Simulation summary

Crystal & Space group & Functional & Remark & Result \\
\hline
CsHgInCl$_{6}$ & P312, trigonal & MS-B86bl & doubtful & direction-averaged hole mass m$_{h}$ (harmonic mean) 5.694 m₀ \\
Sc$_{3}$InO$_{6}$ & R$\bar{3}$, rhombohedral & AM05 & doubtful & direction-averaged hole mass m$_{h}$ (harmonic mean) 2.513 m₀ \\
HfTiGe$_{2}$C$_{4}$ & P3m1, trigonal & MS0 & - & direction-averaged hole mass m$_{h}$ (harmonic mean) 1.370 m₀ \\
HgZn$_{2}$S$_{3}$ & R3m, rhombohedral & DFT (r2SCAN) & - & direction-averaged hole mass m$_{h}$ (harmonic mean) 0.421 m₀ \\
ScSbO4 & P2/c & DFT (r2SCAN) & doubtful: two programs disagree under PBEsol & direction-averaged hole mass m$_{h}$ (harmonic mean) 2.613 m₀ \\
Na2AgAuF8 & Fmmm & DFT-PBEsol & doubtful & direction-averaged hole mass m$_{h}$ (harmonic mean) 2.695 m₀ \\
Fr2Rb3KH6 & Cm & DFT (r2SCAN) & - & direction-averaged hole mass m$_{h}$ (harmonic mean) 0.816 m₀; max. Γ phonon freq. (computed cell) 741.9 cm⁻¹; energy relative to the composition-weighted average of FrK$_{2}$H$_{3}$ and FrRb$_{2}$H$_{3}$ in their P$\bar{3}$m1 forms 1.609 meV atom⁻¹ \\
wolframite-type MgMoO$_{4}$ & P2/c, monoclinic & DFT-PBEsol & doubtful & direction-averaged hole mass m$_{h}$ (harmonic mean) 2.920 m₀ \\
RbNaZn$_{2}$As$_{2}$ & P$\bar{3}$m1, trigonal & TASK & - & direction-averaged hole mass m$_{h}$ (harmonic mean) 0.190 m₀ \\
In$_{3}$BiSb$_{4}$O$_{12}$ & P1, triclinic & r2SCAN+D4 & - & direction-averaged hole mass m$_{h}$ (harmonic mean) 1.598 m₀ \\
Na$_{2}$LiP & P6$_{3}$/mmc, hexagonal & LDA (VWN) & - & direction-averaged hole mass m$_{h}$ (harmonic mean) 0.461 m₀ \\
BeZn3S2Se2 & Cmm2 & AM05 & - & direction-averaged hole mass m$_{h}$ (harmonic mean) 0.400 m₀ \\
Mg3BN3 & P4/mmm & TASK & doubtful & direction-averaged hole mass m$_{h}$ (harmonic mean) 1.021 m₀ \\
Ti2S4Br3Cl & P1 & BEEF-vdW & - & direction-averaged hole mass m$_{h}$ (harmonic mean) 2.304 m₀ \\
Li$_{3}$Lu$_{2}$ScPt$_{3}$Sn$_{3}$ & Imm2, orthorhombic & DFT (r2SCAN) & doubtful & direction-averaged hole mass m$_{h}$ (harmonic mean) 0.254 m₀ \\
W2TiS5Te & Cm & HSE06+D3(BJ) & doubtful & direction-averaged hole mass m$_{h}$ (harmonic mean) 1.298 m₀ \\
PbHg$_{2}$ZnS$_{4}$ & R3m, rhombohedral & PBEsol+D3(BJ) & - & direction-averaged hole mass m$_{h}$ (harmonic mean) 0.424 m₀ \\
Zn$_{3}$InAlS$_{6}$ & R3, rhombohedral & r2SCAN+D4 & - & direction-averaged hole mass m$_{h}$ (harmonic mean) 0.721 m₀ \\
SrPbO3 & R-3 & DFT (r2SCAN) & doubtful & direction-averaged hole mass m$_{h}$ (harmonic mean) 2.201 m₀ \\
ordered Ba$_{0.25}$Sr$_{0.75}$C$_{2}$ & C2, monoclinic & TASK & doubtful & direction-averaged hole mass m$_{h}$ (harmonic mean) 4.390 m₀ \\
Sr$_{3}$Ag$_{2}$Mg$_{2}$P$_{4}$ & P$\bar{3}$m1, trigonal & DFT (r2SCAN) & - & direction-averaged hole mass m$_{h}$ (harmonic mean) 0.169 m₀; modulus of rigidity (Hill average) 41.79 GPa; isotropic Young's modulus in the Voigt–Reuss–Hill (VRH) scheme 101.9 GPa; elastic constant C$_{11}$ 131.8 GPa; elastic constant C$_{12}$ 41.95 GPa \\
Sr$_{2}$PtH$_{4}$ & I4/mmm, tetragonal & DFT (r2SCAN) & - & direction-averaged hole mass m$_{h}$ (harmonic mean) 0.519 m₀ \\
Sb$_{2}$Te$_{2}$O$_{7}$ & C2/m, monoclinic & BEEF-vdW & doubtful & direction-averaged hole mass m$_{h}$ (harmonic mean) 1.221 m₀ \\
La2InGaO6 & R-3 & DFT (LDA) & doubtful & direction-averaged hole mass m$_{h}$ (harmonic mean) 1.416 m₀ \\